DFT results

r2SCAN run on Cd2SnSiP4 (I-4) finished: electronic dielectric constant = 10.1, ε0 − ε∞ = 2.78, real part of the refractive index = 3.18, n_max − n_min = 0.005, below-bandgap Fresnel reflectance = 0.272, electronic polarizability = 33.5 Å³ per formula unit
r2SCAN run on TiMoC2 (#160) finished: Δa/a (%) per 1% ΔV/V = 0.36, Δc/c0 in percent at a ΔV/V0 of 1% = 0.28
r2SCAN with spin–orbit coupling run on Na3AlH6 (P21/c), electrons finished: thermoelectric power (TEP) at 300 K with doping of 1e+18 per cubic centimetre = -388 uV/K, thermoelectric power (TEP) at 300 K with doping of 1e+19 per cubic centimetre = -199 uV/K, thermoelectric power (TEP) at 300 K with doping of 1e+20 per cubic centimetre = -62 uV/K
r2SCAN with spin–orbit coupling run on CaBi2PdO6 (R3) (remark: The undoped crystal's own electrons and holes change the coefficient by 10 μV/K or more up to 10¹⁸ per cm³ at 900 K, and the second set's often at heavier doping and lower temperature too. Those values hang on the gap, and on giving electrons and holes the same relaxation time. r2SCAN usually makes a gap too narrow. HSE06 gives these bands a gap of 2.23 eV) finished: intrinsic carrier conc. (T = 600 K) = 1.1e+15 per cm³, intrinsic carrier conc. (T = 900 K) = 1.8e+17 per cm³
r2SCAN run on BaMgF4 (#36) finished: refractive index for light polarized along the a axis = 1.504, refractive index nb (E ∥ b) = 1.476, n (E ∥ c) = 1.497; vs experimental value: refractive index = 1.4652 (single crystal, at 644.025 nm, middle principal value, 295 K), refractive index = 1.467 (at 532 nm, along c)
HSE06 with spin–orbit coupling run on PbZrO3 (Pba2), holes finished: thermoelectric power (TEP) at 300 K with doping of 1e+18 per cubic centimetre = 560 uV/K, thermoelectric power (TEP) at 300 K with doping of 1e+19 per cubic centimetre = 364 uV/K, thermoelectric power (TEP) at 300 K with doping of 1e+20 per cubic centimetre = 182 uV/K, thermoelectric power (TEP) at 300 K with doping of 1e+21 per cubic centimetre = 52 uV/K
r2SCAN run on LaS2 (Pnma) finished: electronic dielectric constant = 7.47, ε0 − ε∞ = 10.8, real part of the refractive index = 2.73, n_max − n_min = 0.240, below-bandgap Fresnel reflectance = 0.215, electronic polarizability = 11.4 Å³ per formula unit
r2SCAN run on Mg2RhIrO6 (R3), at 600 K finished: κ_lat = 5.1 W/m·K, lattice thermal conductivity κl in the absence of isotopic disorder = 5.1 W/m·K, κL at 100 nm grain size = 3.7 W/m·K, lattice thermal diffusivity αL = 1.4 mm²/s, ρc_v = 3.69 MJ/(m³ K), anharmonic phonon linewidth as a percentage of phonon frequency (weighted by heat capacity) = 3.1